First-principles data

DFT (r2SCAN) run on NiGa (space group Pm3̄m), (111) facet, step-cut slab, t = 16.6 Å, 2D cell 4.07 × 7.05 Å, Ni atom nearest the vacuum finished: Bader charge = -0.21 e, shortest Ni-Ga distance = 2.263 Å